Simulation summary

| formula | case | method | remark | result |
|---|---|---|---|---|
| Σ5 (210)[001] symmetric tilt grain boundary in bcc Mo | - | RPBE | the same calculation in r2SCAN missed its lab check | grain boundary energy 1.931 J/m2 |
| O2 molecule at an interstitial site in amorphous InGaZnO with an In:Ga:Zn ratio of 2:1:1 | mean over near-void sites | hybrid DFT (HSE06) | a learned potential made the glass; not checked against measurements, and a related check on crystals missed | defect correlation energy U_eff 0.13 eV |
| 4H-silicon carbide | O_C-N_C associate, 4H polytype, charge 0, spin 1/2, on the hexagonal site of C and the quasi-cubic site of C, about Cs symmetry, nucleus: C with 4 Si at 1.89 to 1.91 Å, 3.4 Å from the atom with the most spin | r²SCAN on HSE06 geometries | this charge is never the stable one; in a test radical the isotropic part was over 25% off the all-electron value | isotropic ¹³C hyperfine coupling constant 13.1 MHz; ¹³C anisotropic hyperfine parameter b (A∥ = a + 2b) 0.34 MHz |
| gas-phase dissociative ionization e⁻ + AsMe2Ph → AsMePh + CH3⁺ + 2 e⁻ | - | ωB97M-V//ωB97X-D3(BJ) | not checked against measurements | minimum energy thermochemically required for the reaction at 0 K 12.39 eV |
| amorphous HfO2 with 6.7 OH per nm² | reaction O-H* + MoCl5 → O-MoCl4* + HCl at a full inhibitor layer of bis(dimethylamino)dimethylsilane (bound by SiMe2(NMe2)2 + H* → SiC4H12N* + C2H7N; 1.7 per nm²), 1.19 nm² cell | rev-vdW-DF2//r²SCAN+rVV10 | not checked against measurements; from a constrained structure, not a true saddle; one patch of a glass that a learned potential made | E_TS − E(separated reactants) -0.25 eV; transition-state energy relative to the adsorbed state 0.34 eV; shift of the transition-state energy by the inhibitor, inhibited less uninhibited surface, each at its best site 1.39 eV |
| SiCl2N(CH3)2* ⟶ SiClN(CH3)2* + Cl* at the Ni-terminated (100) facet of δ-phase Ni2Si (lattice constants b < a < c) | - | r²SCAN+rVV10//rev-vdW-DF2 | the same calculation in rev-vdW-DF2 missed its lab check | activation barrier relative to the adsorbed reactant 0.12 eV |
| amorphous InGaZnO_x (In/Ga/Zn molar ratio 3/1/2) | O atom (bonded to 1 In, 1 Ga and 2 Zn; 2.90 Å from the defect) at interstitial H (charge -1; as a hydroxyl; nearest metals Zn at 2.3 Å, Zn at 2.5 Å, In at 2.8 Å, In at 2.8 Å and Zn at 2.9 Å) | DFT (r2SCAN) | such values missed their lab check; a learned potential made the glass; it may ionize in a larger cell; metals trap two of the electrons, and in HSE06 such forms are almost never as stable as charge +1 | oxygen-17 quadrupolar coupling C_Q -3.46 MHz; electric-field-gradient (EFG) asymmetry η 0.12 |
| amorphous Al2O3 with 7.2 OH per 100 Å² of surface | reaction O-[C3H9Si]* + Ru(EtCp)2 → O-Ru(EtCp)* + [C3H9Si]EtCp (Ru(EtCp)2 = bis(ethylcyclopentadienyl)ruthenium) at a full inhibitor layer of (dimethylamino)trimethylsilane (bound by SiMe3(NMe2) + H* → SiC3H9* + C2H7N; 2.7 per nm²), surface cell area 1.11 nm², p = 10 Pa | transition-state theory on optB88-vdW//r²SCAN+rVV10 | not checked against measurements; a higher saddle may lie on the way; from a constrained structure, not a true saddle; one patch of a glass that a learned potential made; the slab has a lower form; with estimated vibrations | log10 of the forward rate constant from the adsorbed state (s⁻¹) at 250 °C -28.2 |